Computed values

Formula  Symmetry  Method  Remark  Result
rhombohedral Al₃AsGa₄P₆  R3m  BEEF-vdW  -  calculated smallest direct gap 1.714 eV
Nb3FeCu  Fmmm  PET-OMat-S (machine-learned potential)  without LO-TO splitting  top optical phonon 305 cm-1